DFT results

compound & system & theory & remark & shortest pseudocubic lattice parameter [angstrom] & intermediate pseudo-cubic cell parameter [angstrom] & longest edge of the pseudocubic cell [angstrom] \\
\hline
polar orthorhombic (Pca21) ZrO$_2$ with Lu on 6.25% of the cation sites and compensating vacancies on 1.56% of the O sites & epitaxially strained to the (001) plane of the polar phase at +2% biaxial strain, in its own lowest-energy orientation, single Zr$_{30}$Lu$_2$O$_{63}$ SQS & r²SCAN+rVV10 & not checked against measurements & 5.012 & 5.172 & 5.380 \\
polar orthorhombic (Pca21) ZrO$_2$ with Zn on 3.12% of the cation sites and compensating vacancies on 1.56% of the O sites & epitaxially strained to the (001) plane of the polar phase at -2% biaxial strain, in its own lowest-energy orientation, single Zr$_{31}$ZnO$_{63}$ SQS & GGA-PBEsol & not checked against measurements & 4.948 & 5.146 & 5.273 \\
polar orthorhombic (Pca21) Hf0.5Zr0.5O2 with N on 3.12% of the anion sites and compensating vacancies on 1.56% of the O sites & clamped to the polar phase's (001) plane at 0% biaxial strain, in its own lowest orientation, one quasi-random Hf16Zr16O61N2 cell & r²SCAN & not checked against measurements & 5.053 & 5.095 & 5.262 \\
antipolar orthorhombic (Pbca) Hf0.5Zr0.5O2 with Ce on 6.25% of the cation sites & clamped to the polar phase's (001) plane at +3% biaxial strain, in its own lowest orientation, one quasi-random Hf15Zr15Ce2O64 cell & r²SCAN+rVV10 & not checked against measurements & 4.917 & 5.219 & 5.428 \\
O-deficient Sr-doped monoclinic Hf$_{0.5}$Zr$_{0.5}$O$_2$ (P21/c), 3.12% of cations replaced by Sr, 1.56% of O sites vacant to balance the dopant and 3.12% more vacant and uncompensated & no applied stress, one SQS realization with cell contents Zr$_{16}$Hf$_{15}$SrO$_{61}$ & DFT-LDA & not checked against measurements & 5.065 & 5.172 & 5.215 \\
AFE Pbca Hf$_{0.5}$Zr$_{0.5}$O$_2$ containing substitutional C (3.12% of anion sites) and compensating O vacancies (3.12% of O sites) & no applied stress, one SQS realization with cell contents Hf$_{16}$Zr$_{16}$C$_2$O$_{60}$ & r²SCAN & not checked against measurements & 5.057 & 5.104 & 5.229 \\
antipolar Pbca phase of ZrO$_2$ with Er substituted on 6.25% of the cation sites and 1.56% of the O sites vacant for charge compensation & epitaxially strained to the (001) plane of the polar phase at 0% biaxial strain, in its own lowest-energy orientation, single Zr$_{30}$Er$_2$O$_{63}$ SQS & GGA-PBEsol & not checked against measurements & 5.047 & 5.064 & 5.265 \\
Hf$_{0.5}$Zr$_{0.5}$O$_2$ in the tetragonal P42/nmc phase with 3.12% magnesium and 6.25% tantalum substitution on the cation sublattice & no applied stress, one SQS realization with cell contents Zr$_{15}$Hf$_{14}$Ta$_2$MgO$_{64}$ & r²SCAN & not checked against measurements & 5.067 & 5.071 & 5.222 \\